Simulation summary

r²SCAN+rVV10 run on MgAl3As3Te (#156), (0001) slab (remark: may be polar) finished: surface energy = 0.70 J m⁻²
DFT (r2SCAN) run on Mg3ZnTe4 (I-42m) finished: bulk modulus K = 40 GPa
DFT (r2SCAN) run on Li4Sc7Zr10N19 (#156) finished: enthalpy of formation = -1.86 eV per atom
DFT (r2SCAN) run on LiTiPd2 (#225) finished: net magnetization = 0.00 μB/atom
r²SCAN+U+rVV10 run on Cu2WO4 (C2/c) finished: net magnetization = 0.00 μB/atom
RPBE run on Pt3Te8 (#148), (10-11) slab finished: vacuum work function = 4.53 eV
r²SCAN+rVV10 run on OsTe16S7O56 (Pm) finished: mean atomic volume = 14.3 Å³/atom
G0W0@r²SCAN run on LiZn2InSeS3 (#31) finished: theoretical E_g^QP (G₀W₀) = 3.43 eV
DFT (r2SCAN) run on Na3CuNb2Sb2O12 (#2) finished: enthalpy of formation = -2.10 eV per atom
DFT (r2SCAN) run on BiAlO3 (#54) (remark: without LO-TO splitting) finished: top zone-centre optical mode = 823 1/cm
DFT (r2SCAN) run on Sm2MgSi2 (P4/mbm) finished: crystallographic density D_x = 5.50 g cm⁻³, E_compound − E_competing phases = -74 meV per atom, N(E_F) = 0.34 per eV per atom
DFT (r2SCAN) run on BaB5C2N2H3 (#7) finished: enthalpy of formation = -0.68 eV per atom
DFT (r2SCAN) run on SnGe3O8 (#113) finished: bulk modulus K = 236 GPa
the study of adsorption in HSE06+D4 (starting from r²SCAN's structures) run on AgScZrTiTe6 (#149), (0001) slab finished: ΔE_H* (HSE06+D4) = 1.03 eV, adsorption energy E_ads of CO calculated using HSE06 with the D4 dispersion correction = -0.71 eV, E_ads(H) − E_ads(CO) (HSE06+D4) = 1.73 eV
DFT (r2SCAN) run on Ca2SiS4 (Pnma) finished: bulk modulus K = 46 GPa
r²SCAN+U+rVV10 run on Na5Fe6O12 (#2) (remark: the magnetic order is undecided) finished: net magnetization = 0.39 μB/atom